Relaxed structures from a DFT study of Sc on Au's site at the 1/2⟨110⟩ 60° dislocation in Au (Fm-3m)

They can include metastable forms and reference structures, such as a clean host or a free molecule. Learned potentials proposed many of the starting structures, and made any amorphous part.

The defect in the dipole's cell (Au629Sc), relaxed in PBEsol with the first 420 atoms held:
630
Lattice="43.9403 0 -0.7218 1.2405 28.2963 0.7132 0 0 8.6613" pbc="T T T"
Au 25.762 1.048 -0.359
Au 20.598 1.246 -0.286
Au 27.482 3.318 -0.309
Au 22.343 3.484 -0.265
Au 42.462 10.467 -0.264
Au 29.203 5.614 -0.243
Au 34.266 5.583 -0.192
Au 24.117 5.735 -0.234
Au 30.933 7.942 -0.177
Au 25.957 8.037 -0.189
Au 40.888 8.031 -0.162
Au 37.557 10.347 -0.157
Au 39.33 5.637 -0.109
Au 35.922 7.942 -0.146
Au 32.637 10.303 -0.128
Au 27.719 10.375 -0.126
Au 29.42 12.727 -0.066
Au 24.541 12.894 -0.036
Au 26.217 15.231 0.034
Au 21.354 15.452 0.074
Au 23.052 17.79 0.144
Au 24.841 20.127 0.2
Au 19.93 20.302 0.224
Au 3.418 10.666 0.269
Au 21.758 22.606 0.272
Au 23.527 24.86 0.304
Au 25.272 27.098 0.326
Au 1.867 8.208 0.388
Au 20.11 27.293 0.397
Au 0.494 5.775 0.713
Au 2.457 1.239 0.805
Au 4.097 3.591 0.917
Au 23.183 1.144 1.118
Au 7.662 1.351 1.085
Au 18.012 1.334 1.193
Au 12.848 1.4 1.218
Au 24.919 3.391 1.15
Au 19.751 3.582 1.217
Au 31.735 5.588 1.218
Au 26.666 5.664 1.198
Au 21.545 5.822 1.233
Au 5.761 5.899 1.224
Au 43.357 8.107 1.224
Au 40.011 10.398 1.245
Au 9.334 3.659 1.262
Au 14.542 3.7 1.284
Au 36.798 5.597 1.295
Au 16.305 5.97 1.303
Au 33.429 7.931 1.283
Au 28.44 7.978 1.257
Au 38.409 7.977 1.301
Au 23.492 8.119 1.263
Au 18.646 8.322 1.307
Au 30.175 10.324 1.317
Au 35.1 10.313 1.308
Au 25.274 10.454 1.323
Au 41.872 5.698 1.374
Au 11.007 5.981 1.366
Au 9.122 8.33 1.445
Au 13.89 8.419 1.369
Au 20.42 10.669 1.357
Au 15.572 10.831 1.417
Au 26.977 12.796 1.392
Au 22.11 13.006 1.426
Au 10.721 10.801 1.496
Au 12.356 13.234 1.533
Au 17.24 13.196 1.471
Au 23.786 15.341 1.499
Au 18.917 15.545 1.533
Au 5.866 10.718 1.619
Au 7.485 13.149 1.627
Au 9.132 15.587 1.625
Au 14.023 15.634 1.564
Au 25.477 17.678 1.568
Au 20.619 17.889 1.6
Au 10.79 18.008 1.618
Au 15.715 18.008 1.606
Au 7.477 20.34 1.625
Au 12.456 20.394 1.639
Au 9.081 22.722 1.625
Au 5.604 24.982 1.56
Au 7.237 27.334 1.633
Au 4.296 8.295 1.67
Au 4.246 15.476 1.737
Au 5.88 17.917 1.686
Au 22.399 20.224 1.661
Au 17.445 20.357 1.665
Au 24.326 22.521 1.693
Au 14.144 22.739 1.703
Au 19.211 22.674 1.725
Au 26.117 24.762 1.71
Au 10.732 25.063 1.705
Au 0.971 10.565 1.813
Au 2.598 13.026 1.765
Au 20.953 24.951 1.775
Au 15.841 25.058 1.786
Au 22.688 27.201 1.808
Au 12.407 27.382 1.825
Au 17.54 27.356 1.858
Au 1.488 3.501 2.22
Au 3.093 5.848 2.314
Au 5.052 1.319 2.366
Au 25.762 1.048 2.528
Au 20.598 1.246 2.601
Au 10.262 1.38 2.627
Au 27.482 3.318 2.578
Au 22.343 3.484 2.622
Au 6.723 3.623 2.591
Au 29.203 5.614 2.644
Au 42.462 10.467 2.623
Au 15.429 1.388 2.66
Au 11.938 3.695 2.737
Au 17.148 3.66 2.698
Au 34.266 5.583 2.695
Au 24.117 5.735 2.653
Au 18.942 5.908 2.709
Au 30.933 7.942 2.711
Au 35.922 7.942 2.741
Au 25.957 8.037 2.698
Au 40.888 8.031 2.725
Au 21.054 8.219 2.725
Au 37.557 10.347 2.73
Au 39.33 5.637 2.779
Au 8.383 5.939 2.796
Au 13.651 5.997 2.784
Au 11.514 8.386 2.846
Au 16.263 8.397 2.781
Au 32.637 10.303 2.759
Au 27.719 10.375 2.761
Au 22.843 10.556 2.78
Au 17.998 10.77 2.828
Au 29.42 12.727 2.821
Au 13.146 10.839 2.897
Au 24.541 12.894 2.851
Au 19.678 13.114 2.891
Au 14.798 13.238 2.943
Au 26.217 15.231 2.922
Au 6.713 8.3 2.967
Au 8.297 10.752 2.992
Au 9.92 13.196 3.019
Au 21.354 15.452 2.961
Au 11.576 15.624 3.033
Au 16.472 15.608 2.99
Au 23.052 17.79 3.031
Au 18.173 17.963 3.049
Au 6.548 22.679 3.028
Au 4.653 27.264 2.984
Au 5.044 13.1 3.134
Au 6.69 15.538 3.118
Au 8.333 17.971 3.086
Au 13.252 18.023 3.052
Au 24.841 20.127 3.087
Au 4.998 20.283 3.091
Au 19.93 20.302 3.111
Au 9.963 20.378 3.069
Au 14.952 20.387 3.098
Au 11.613 22.74 3.112
Au 8.168 25.039 3.072
Au 3.418 10.666 3.156
Au 21.758 22.606 3.159
Au 16.676 22.719 3.165
Au 23.527 24.86 3.191
Au 18.393 25.019 3.232
Au 13.289 25.069 3.204
Au 25.272 27.098 3.213
Au 9.827 27.364 3.191
Au 1.867 8.208 3.275
Au 20.11 27.293 3.284
Au 14.975 27.384 3.3
Au 0.494 5.775 3.6
Au 2.457 1.239 3.692
Au 4.097 3.591 3.804
Au 23.183 1.144 4.005
Au 7.662 1.351 3.972
Au 24.919 3.391 4.037
Au 18.012 1.334 4.08
Au 12.848 1.4 4.105
Au 19.751 3.582 4.104
Au 9.334 3.659 4.149
Au 31.735 5.588 4.105
Au 26.666 5.664 4.085
Au 21.545 5.822 4.12
Au 5.761 5.899 4.111
Au 28.44 7.978 4.144
Au 43.357 8.107 4.111
Au 40.011 10.398 4.132
Au 14.542 3.7 4.171
Au 36.798 5.597 4.182
Au 16.305 5.97 4.191
Au 33.429 7.931 4.17
Au 38.409 7.977 4.188
Au 23.492 8.119 4.15
Au 18.646 8.322 4.194
Au 30.175 10.324 4.204
Au 35.1 10.313 4.195
Au 25.274 10.454 4.21
Au 20.42 10.669 4.245
Au 41.872 5.698 4.261
Au 11.007 5.981 4.253
Au 9.122 8.33 4.332
Au 13.89 8.419 4.257
Au 15.572 10.831 4.304
Au 26.977 12.796 4.279
Au 22.11 13.006 4.313
Au 10.721 10.801 4.383
Au 12.356 13.234 4.42
Au 17.24 13.196 4.358
Au 23.786 15.341 4.386
Au 18.917 15.545 4.42
Au 5.604 24.982 4.447
Au 5.866 10.718 4.506
Au 7.485 13.149 4.514
Au 9.132 15.587 4.512
Au 14.023 15.634 4.451
Au 25.477 17.678 4.455
Au 20.619 17.889 4.487
Au 10.79 18.008 4.505
Au 15.715 18.008 4.493
Au 22.399 20.224 4.548
Au 7.477 20.34 4.512
Au 12.456 20.394 4.526
Au 9.081 22.722 4.512
Au 7.237 27.334 4.52
Au 4.296 8.295 4.557
Au 4.246 15.476 4.624
Au 5.88 17.917 4.573
Au 17.445 20.357 4.552
Au 24.326 22.521 4.58
Au 14.144 22.739 4.59
Au 19.211 22.674 4.612
Au 26.117 24.762 4.597
Au 10.732 25.063 4.592
Au 0.971 10.565 4.7
Au 2.598 13.026 4.652
Au 20.953 24.951 4.662
Au 15.841 25.058 4.673
Au 22.688 27.201 4.695
Au 12.407 27.382 4.712
Au 17.54 27.356 4.746
Au 1.488 3.501 5.107
Au 3.093 5.848 5.201
Au 5.052 1.319 5.253
Au 25.762 1.048 5.415
Au 20.598 1.246 5.488
Au 10.262 1.38 5.514
Au 15.429 1.388 5.547
Au 27.482 3.318 5.465
Au 22.343 3.484 5.51
Au 6.723 3.623 5.478
Au 29.203 5.614 5.531
Au 24.117 5.735 5.54
Au 42.462 10.467 5.51
Au 11.938 3.695 5.624
Au 17.148 3.66 5.586
Au 34.266 5.583 5.582
Au 18.942 5.908 5.596
Au 30.933 7.942 5.598
Au 35.922 7.942 5.628
Au 25.957 8.037 5.586
Au 40.888 8.031 5.612
Au 21.054 8.219 5.612
Au 32.637 10.303 5.647
Au 37.557 10.347 5.617
Au 27.719 10.375 5.648
Au 39.33 5.637 5.666
Au 8.383 5.94 5.683
Au 13.651 5.997 5.671
Au 11.514 8.386 5.733
Au 16.263 8.397 5.668
Au 22.843 10.556 5.667
Au 17.998 10.77 5.715
Au 29.42 12.727 5.709
Au 24.541 12.894 5.738
Au 13.145 10.839 5.784
Au 19.678 13.114 5.778
Au 14.798 13.238 5.83
Au 26.217 15.231 5.809
Au 21.354 15.452 5.848
Au 6.713 8.3 5.855
Au 8.297 10.752 5.879
Au 9.92 13.196 5.906
Au 11.576 15.624 5.92
Au 16.472 15.608 5.877
Au 23.052 17.79 5.918
Au 13.252 18.023 5.939
Au 18.173 17.963 5.936
Au 6.548 22.679 5.916
Au 4.653 27.264 5.871
Au 3.418 10.666 6.043
Au 5.044 13.1 6.021
Au 6.69 15.538 6.005
Au 8.333 17.971 5.973
Au 24.841 20.127 5.974
Au 4.998 20.283 5.978
Au 19.93 20.302 5.998
Au 9.963 20.378 5.956
Au 14.952 20.387 5.985
Au 21.758 22.606 6.046
Au 11.613 22.74 5.999
Au 8.168 25.039 5.959
Au 16.676 22.719 6.052
Au 23.527 24.86 6.078
Au 18.393 25.019 6.119
Au 13.289 25.069 6.091
Au 25.272 27.098 6.1
Au 9.827 27.364 6.078
Au 1.867 8.208 6.162
Au 20.11 27.293 6.171
Au 14.975 27.384 6.187
Au 0.494 5.775 6.487
Au 2.457 1.239 6.579
Au 4.097 3.591 6.692
Au 23.183 1.144 6.893
Au 7.662 1.351 6.859
Au 24.919 3.391 6.925
Au 18.012 1.334 6.968
Au 12.848 1.4 6.992
Au 19.751 3.582 6.991
Au 9.334 3.659 7.037
Au 31.735 5.588 6.992
Au 26.666 5.664 6.973
Au 21.545 5.822 7.007
Au 5.761 5.899 6.998
Au 28.44 7.978 7.031
Au 23.492 8.119 7.038
Au 43.357 8.107 6.999
Au 40.011 10.398 7.019
Au 14.542 3.7 7.058
Au 36.798 5.597 7.069
Au 41.872 5.698 7.149
Au 11.007 5.981 7.14
Au 16.305 5.97 7.078
Au 33.429 7.931 7.057
Au 38.409 7.977 7.075
Au 18.646 8.322 7.081
Au 13.89 8.419 7.144
Au 30.175 10.324 7.091
Au 35.1 10.313 7.083
Au 25.274 10.454 7.098
Au 20.42 10.669 7.131
Au 9.122 8.33 7.219
Au 15.572 10.831 7.191
Au 26.977 12.796 7.167
Au 22.11 13.006 7.2
Au 17.24 13.196 7.245
Au 10.721 10.801 7.27
Au 12.356 13.234 7.307
Au 23.786 15.341 7.274
Au 18.917 15.545 7.307
Au 14.023 15.634 7.338
Au 25.477 17.678 7.343
Au 5.604 24.982 7.334
Au 4.296 8.295 7.444
Au 5.866 10.718 7.393
Au 7.485 13.149 7.402
Au 9.132 15.587 7.399
Au 20.619 17.889 7.374
Au 10.79 18.008 7.392
Au 15.715 18.008 7.38
Au 22.399 20.224 7.435
Au 7.477 20.34 7.399
Au 12.456 20.394 7.413
Au 17.445 20.357 7.439
Au 9.081 22.722 7.399
Au 7.237 27.334 7.407
Au 2.598 13.026 7.539
Au 4.246 15.476 7.511
Au 5.88 17.917 7.461
Au 24.326 22.521 7.468
Au 14.144 22.739 7.477
Au 19.211 22.674 7.499
Au 26.117 24.762 7.485
Au 20.953 24.951 7.549
Au 10.732 25.063 7.479
Au 0.971 10.565 7.586
Au 15.841 25.058 7.56
Au 22.688 27.201 7.582
Au 12.407 27.382 7.599
Au 17.54 27.356 7.633
Au 1.488 3.502 7.994
Au 5.052 1.319 8.14
Au 3.093 5.848 8.088
Au 10.262 1.38 8.401
Au 15.429 1.388 8.434
Au 6.723 3.623 8.365
Au 11.938 3.695 8.511
Au 17.148 3.66 8.472
Au 18.942 5.908 8.483
Au 21.054 8.219 8.499
Au 8.383 5.939 8.569
Au 13.651 5.997 8.558
Au 11.514 8.386 8.62
Au 16.263 8.397 8.555
Au 22.843 10.556 8.554
Au 17.998 10.77 8.602
Au 6.713 8.3 8.741
Au 13.146 10.839 8.671
Au 19.678 13.114 8.665
Au 14.798 13.238 8.717
Au 8.297 10.752 8.766
Au 9.92 13.196 8.793
Au 11.576 15.624 8.807
Au 16.472 15.608 8.764
Au 13.252 18.023 8.826
Au 18.173 17.963 8.823
Au 9.963 20.378 8.843
Au 6.548 22.679 8.802
Au 8.168 25.039 8.846
Au 4.653 27.264 8.757
Au 5.044 13.1 8.908
Au 6.69 15.538 8.892
Au 8.333 17.971 8.86
Au 4.998 20.283 8.865
Au 14.952 20.387 8.872
Au 11.613 22.74 8.886
Au 16.676 22.719 8.939
Au 18.393 25.019 9.006
Au 13.289 25.069 8.977
Au 9.827 27.364 8.965
Au 14.975 27.384 9.074
Au 30.897 0.943 -0.377
Au 36.045 0.96 -0.277
Au 32.586 3.255 -0.285
Au 44.094 12.923 -0.321
Au 37.707 3.28 -0.155
Au 39.204 12.778 -0.186
Au 40.85 15.212 -0.2
Au 42.47 17.649 -0.219
Au 41.231 1.061 -0.068
Au 34.317 12.697 -0.105
Au 35.974 15.118 -0.089
Au 37.598 17.563 -0.06
Au 42.847 3.416 -0.024
Au 31.094 15.094 -0.015
Au 32.751 17.487 0.032
Au 39.178 20.025 -0.03
Au 27.899 17.572 0.099
Au 29.636 19.94 0.148
Au 34.384 19.932 0.086
Au 32.213 22.33 0.148
Sc 37.492 22.355 0.148
Au 26.924 22.434 0.219
Au 33.928 24.623 0.19
Au 28.719 24.679 0.23
Au 39.132 24.692 0.307
Au 30.443 26.944 0.267
Au 35.61 26.94 0.29
Au 1.8 15.387 0.369
Au 40.833 27.013 0.544
Au 42.767 22.468 0.574
Au 44.381 24.81 0.69
Au 33.465 0.944 1.092
Au 28.332 0.978 1.066
Au 30.034 3.273 1.136
Au 35.143 3.261 1.212
Au 41.649 12.838 1.196
Au 43.295 15.286 1.17
Au 38.637 0.984 1.279
Au 36.761 12.729 1.305
Au 38.41 15.164 1.304
Au 40.028 17.592 1.317
Au 41.597 20.021 1.274
Au 43.806 1.14 1.449
Au 40.27 3.333 1.357
Au 31.867 12.691 1.362
Au 33.533 15.083 1.396
Au 35.173 17.505 1.436
Au 28.653 15.142 1.455
Au 30.323 17.503 1.512
Au 36.77 19.989 1.495
Au 4.003 22.616 1.544
Au 2.065 27.171 1.467
Au 32.009 19.907 1.561
Au 27.252 20.022 1.62
Au 34.881 22.337 1.562
Au 29.551 22.365 1.626
Au 31.326 24.629 1.645
Au 36.546 24.651 1.646
Au 2.532 20.204 1.71
Au 40.073 22.412 1.664
Au 33.026 26.924 1.706
Au 27.858 27.006 1.733
Au 0.979 17.745 1.845
Au 38.21 26.973 1.824
Au 41.767 24.726 1.979
Au 43.413 27.074 2.108
Au 30.897 0.945 2.508
Au 36.044 0.959 2.609
Au 32.583 3.263 2.599
Au 44.094 12.924 2.566
Au 44.024 20.101 2.551
Au 37.707 3.279 2.731
Au 39.204 12.774 2.699
Au 40.851 15.21 2.69
Au 42.472 17.647 2.669
Au 41.217 1.048 2.819
Au 34.316 12.696 2.783
Au 35.974 15.116 2.799
Au 37.599 17.549 2.831
Au 42.842 3.41 2.863
Au 31.095 15.093 2.872
Au 32.749 17.484 2.92
Au 39.175 20.013 2.863
Au 1.437 22.539 2.917
Au 3.03 24.902 2.939
Au 27.899 17.572 2.986
Au 29.637 19.939 3.036
Au 34.379 19.927 2.977
Au 32.193 22.332 3.038
Au 37.476 22.376 3.007
Au 26.918 22.434 3.105
Au 33.931 24.627 3.076
Au 28.718 24.679 3.116
Au 3.428 17.845 3.198
Au 39.142 24.693 3.205
Au 30.442 26.944 3.153
Au 35.601 26.953 3.182
Au 1.8 15.388 3.256
Au 40.814 26.994 3.429
Au 42.775 22.469 3.459
Au 44.385 24.811 3.576
Au 28.332 0.979 3.953
Au 33.456 0.962 3.978
Au 30.034 3.274 4.024
Au 35.144 3.26 4.099
Au 41.649 12.833 4.084
Au 43.295 15.288 4.057
Au 38.634 0.982 4.167
Au 40.27 3.332 4.244
Au 31.868 12.693 4.249
Au 36.761 12.73 4.192
Au 38.414 15.153 4.193
Au 40.027 17.6 4.204
Au 41.597 20.022 4.162
Au 43.805 1.14 4.335
Au 28.653 15.142 4.343
Au 33.536 15.087 4.283
Au 35.177 17.512 4.322
Au 30.323 17.503 4.399
Au 36.766 19.983 4.384
Au 4.01 22.616 4.429
Au 2.065 27.172 4.354
Au 32.01 19.909 4.45
Au 27.251 20.022 4.507
Au 34.844 22.338 4.453
Au 29.537 22.365 4.514
Au 31.323 24.63 4.532
Au 36.521 24.665 4.545
Au 2.531 20.204 4.595
Au 40.115 22.417 4.562
Au 33.021 26.928 4.593
Au 27.857 27.006 4.621
Au 0.98 17.746 4.733
Au 38.201 26.968 4.711
Au 41.774 24.724 4.869
Au 43.412 27.074 4.994
Au 30.896 0.944 5.398
Au 44.028 20.103 5.438
Au 36.044 0.959 5.496
Au 32.584 3.26 5.493
Au 44.094 12.925 5.453
Au 37.707 3.279 5.618
Au 39.205 12.773 5.591
Au 40.852 15.211 5.572
Au 42.473 17.65 5.556
Au 41.219 1.05 5.705
Au 42.842 3.411 5.749
Au 34.315 12.696 5.67
Au 35.974 15.117 5.686
Au 37.599 17.555 5.712
Au 39.18 20.019 5.743
Au 31.095 15.093 5.759
Au 32.75 17.485 5.807
Au 1.454 22.54 5.801
Au 3.033 24.904 5.827
Au 27.898 17.572 5.873
Au 29.637 19.94 5.921
Au 34.383 19.929 5.865
Au 32.199 22.333 5.921
Au 37.489 22.384 5.928
Au 26.919 22.434 5.995
Au 33.929 24.631 5.964
Au 28.718 24.68 6.005
Au 30.441 26.945 6.041
Au 1.8 15.388 6.143
Au 3.429 17.845 6.085
Au 39.145 24.697 6.083
Au 35.599 26.958 6.058
Au 42.794 22.471 6.345
Au 40.817 26.997 6.317
Au 44.386 24.814 6.462
Au 28.333 0.978 6.84
Au 33.466 0.942 6.868
Au 30.034 3.272 6.911
Au 43.295 15.287 6.945
Au 35.143 3.261 6.987
Au 41.649 12.838 6.97
Au 41.599 20.03 7.047
Au 38.636 0.985 7.054
Au 40.27 3.332 7.131
Au 31.867 12.692 7.137
Au 36.761 12.729 7.079
Au 38.41 15.165 7.079
Au 40.031 17.593 7.087
Au 43.807 1.142 7.222
Au 28.653 15.142 7.229
Au 33.534 15.084 7.171
Au 35.174 17.509 7.208
Au 2.067 27.173 7.241
Au 30.322 17.503 7.286
Au 32.008 19.908 7.337
Au 36.778 19.998 7.271
Au 34.891 22.345 7.341
Au 4.006 22.617 7.319
Au 27.252 20.021 7.393
Au 29.553 22.365 7.4
Au 31.326 24.629 7.419
Au 36.549 24.651 7.442
Au 2.533 20.204 7.484
Au 40.096 22.423 7.453
Au 33.024 26.924 7.482
Au 27.858 27.006 7.508
Au 0.98 17.745 7.621
Au 38.207 26.976 7.599
Au 41.775 24.73 7.758
Au 43.418 27.077 7.881
Au 44.026 20.103 8.326
Au 1.439 22.539 8.692
Au 3.03 24.903 8.715
Au 3.428 17.845 8.972
